Simulation summary

A S atom occupying an O lattice site paired with a C atom occupying an O lattice site in low quartz (silica) (charge +1, spin 1/2, about C1 symmetry, nucleus: S with 1 C at 1.76 Å and 2 Si at 2.18 to 2.27 Å, part of the defect, 1.76 Å from the atom with the most spin) was studied in r²SCAN on HSE06 geometries (remark: the sign means little, as η is near 1), where its quadrupole coupling eQVzz/h of ³³S equals 23.2 MHz. S on N's site next to a vacancy of Ga in wurtzite GaN (P63mc) (charge +1, spin 3/2, about C3v symmetry, nucleus: S with 3 Ga at 2.29 Å, part of the defect, 3.04 Å from the atom with the most spin) was studied in DD-PBE0 on HSE06 geometries (remark: the ground state is unsure), where its quadrupole coupling eQVzz/h of ³³S equals -0.42 MHz and its net spin on the atom (in its Voronoi cell) equals 0.111 electrons.